1. Bi2GeO5 (space group Cmc21): DFT-r2SCAN S11 at 0 K 10.3 1/TPa, S22 at 0 K 10.4 1/TPa, S33 at 0 K 9.21 1/TPa, S12 at 0 K -4.79 1/TPa, S13 at 0 K -2.08 1/TPa, S23 at 0 K -0.16 1/TPa
2. MoB-type tungsten monoboride: DFT-r2SCAN elastic compliance sum S11 + S12 at 0 K 1.59 1/TPa, S13 at 0 K -0.63 1/TPa, S33 at 0 K 2.18 1/TPa
3. gamma-tellurium(IV) oxide (space group P2_12_12_1): DFT-r2SCAN S11 at 0 K 17.7 1/TPa, S22 at 0 K 24.6 1/TPa, S33 at 0 K 26.7 1/TPa, S12 at 0 K -0.87 1/TPa, S13 at 0 K -2.35 1/TPa, S23 at 0 K -12.2 1/TPa
4. h-ZrRuP (space group P-62m): DFT-r2SCAN elastic compliance sum S11 + S12 at 0 K 2.95 1/TPa, S13 at 0 K -1.43 1/TPa, S33 at 0 K 4.42 1/TPa
5. InPdLa (space group P-62m): DFT-r2SCAN elastic compliance sum S11 + S12 at 0 K 16.2 1/TPa, S13 at 0 K -11.2 1/TPa, S33 at 0 K 25.1 1/TPa
6. Ag2SrSi2 (space group I4/mmm): DFT-r2SCAN elastic compliance sum S11 + S12 at 0 K 8.15 1/TPa, S13 at 0 K -3.20 1/TPa, S33 at 0 K 9.77 1/TPa
7. SrBa2TeO6 (space group R-3): DFT-r2SCAN elastic compliance sum S11 + S12 at 0 K 5.86 1/TPa, S13 at 0 K -2.85 1/TPa, S33 at 0 K 9.07 1/TPa
8. 3R beta-copper thiocyanate: DFT-r2SCAN elastic compliance sum S11 + S12 at 0 K 12.9 1/TPa, S13 at 0 K -2.01 1/TPa, S33 at 0 K 5.19 1/TPa
9. rhombohedral aluminium carbide: DFT-r2SCAN elastic compliance sum S11 + S12 at 0 K 2.28 1/TPa, S13 at 0 K -0.32 1/TPa, S33 at 0 K 2.74 1/TPa
10. Mn2TbSi2 (space group I4/mmm): DFT-r2SCAN elastic compliance sum S11 + S12 at 0 K 5.57 1/TPa, S13 at 0 K -1.33 1/TPa, S33 at 0 K 6.00 1/TPa
11. ordered W0.75Mo0.25Se2 (space group P-6m2): r²SCAN+rVV10 elastic compliance sum S11 + S12 at 0 K 4.24 1/TPa, S13 at 0 K -0.97 1/TPa, S33 at 0 K 21.7 1/TPa
12. Sr2GaSbO6 (space group I4/m): DFT-r2SCAN elastic compliance sum S11 + S12 at 0 K 4.04 1/TPa, S13 at 0 K -1.97 1/TPa, S33 at 0 K 5.89 1/TPa